DFT results

Formula  Method  Remark  Result
glassy Al2O3-MgO-SiO2-TiO2 (27.1 mol% MgO, 21.4 mol% SiO2 and 8.6 mol% TiO2, balance Al2O3)  a learned potential  -  ρ_mass 2.845 g cm⁻³; total atomic number density 82.62 atoms/nm³; average cation coordination number 4.464
amorphous As20Se80  r2SCAN+rVV10  a learned potential made the glass  mass density ρm 4.279 g cm⁻³; tensile modulus 12.3 GPa; average CN 2.20; average bond length 2.396 Å; ΔE_form 0.0311 eV per atom
amorphous Ge50Si11S39  r2SCAN+rVV10  a learned potential made the glass  mass density ρm 3.574 g cm⁻³; tensile modulus 41.7 GPa; average CN 3.20; average bond length 2.353 Å; ΔE_form -0.168 eV per atom
glassy Ta2O5-Bi2O3-TiO2 (38.9 mol% Bi2O3 and 14.8 mol% TiO2, balance Ta2O5)  r2SCAN+rVV10  a learned potential made the glass  mass density ρm 8.071 g cm⁻³; tensile modulus 74.6 GPa; average cation coordination number 5.82; average bond length 2.132 Å; ΔE_form -2.49 eV per atom
amorphous Ni72La18P10  r2SCAN meta-GGA  a learned potential made the glass  mass density ρm 7.827 g cm⁻³; average CN 11.1; average bond length 2.710 Å; ΔE_form -0.331 eV per atom
glassy SiO2-B2O3-K2O (20 mol% B2O3 and 13.3 mol% K2O, balance SiO2)  r2SCAN+rVV10  a learned potential made the glass  mass density ρm 2.210 g cm⁻³; tensile modulus 38.1 GPa; average cation coordination number 4.35; average bond length 1.974 Å; ΔE_form -2.76 eV per atom
melt-quenched amorphous Fe60B32Y8  r2SCAN meta-GGA  a learned potential made the glass  mass density ρm 6.579 g cm⁻³; average CN 11.5; average bond length 2.476 Å; ΔE_form -0.0535 eV per atom
glassy Sb43S42Se8Ge7  r2SCAN+rVV10  a learned potential made the glass  mass density ρm 4.475 g cm⁻³; tensile modulus 22.3 GPa; average CN 2.62; average bond length 2.555 Å; ΔE_form -0.146 eV per atom
amorphous Bi56Nb44 oxide  r2SCAN+rVV10  a learned potential made the glass  mass density ρm 6.645 g cm⁻³; tensile modulus 53.8 GPa; average cation coordination number 5.59; average bond length 2.156 Å; ΔE_form -2.16 eV per atom
glassy Te60Se24Ge16  r2SCAN+rVV10  a learned potential made the glass  mass density ρm 5.110 g cm⁻³; tensile modulus 16.9 GPa; average CN 2.39; average bond length 2.613 Å; ΔE_form 0.00495 eV per atom
glassy Si0.83B0.17O1.17N0.5  r2SCAN+rVV10  a learned potential made the glass  mass density ρm 2.490 g cm⁻³; tensile modulus 108 GPa; average cation coordination number 3.82; average bond length 1.632 Å; ΔE_form -2.24 eV per atom
glassy La2O3-Sc2O3 (50 mol% Sc2O3, balance La2O3)  r2SCAN+rVV10  a learned potential made the glass  mass density ρm 5.336 g cm⁻³; tensile modulus 104 GPa; average cation coordination number 6.20; average bond length 2.302 Å; ΔE_form -3.75 eV per atom
amorphous B65Al35 oxynitride with 24% N  r2SCAN+rVV10  a learned potential made the glass  mass density ρm 2.365 g cm⁻³; tensile modulus 87.1 GPa; average cation coordination number 3.50; average bond length 1.587 Å; ΔE_form -2.29 eV per atom
glassy ZnO-GeO2-WO3 (28 mol% GeO2 and 16 mol% WO3, balance ZnO)  r2SCAN+rVV10  a learned potential made the glass  mass density ρm 5.508 g cm⁻³; tensile modulus 68.7 GPa; average cation coordination number 4.46; average bond length 1.903 Å; ΔE_form -1.81 eV per atom
amorphous Hf60Y34Si6 oxide  r2SCAN+rVV10  a learned potential made the glass  mass density ρm 7.764 g cm⁻³; tensile modulus 138 GPa; average cation coordination number 6.43; average bond length 2.166 Å; ΔE_form -3.75 eV per atom
melt-quenched amorphous Ni50W24Ta14B12  r2SCAN meta-GGA  a learned potential made the glass  mass density ρm 13.42 g cm⁻³; average CN 11.9; average bond length 2.579 Å; ΔE_form 0.00217 eV per atom